cobalt in No. 194, in shear on (11-22) along [11-2-3], other stresses relaxed / DFT-PBEsol / interatomic distance of the Co-Co neighbours stretched most by the load at 0% strain in shear 2.458 Å / interatomic distance of the Co-Co neighbours stretched most by the load at 1.4% strain in shear 2.474 Å / interatomic distance of the Co-Co neighbours stretched most by the load at 3.5% strain in shear 2.502 Å / interatomic distance of the Co-Co neighbours stretched most by the load at 7% strain in shear 2.556 Å / interatomic distance of the Co-Co neighbours stretched most by the load at 8.8% strain in shear 2.587 Å / interatomic distance of the Co-Co neighbours stretched most by the load at 10.5% strain in shear 2.622 Å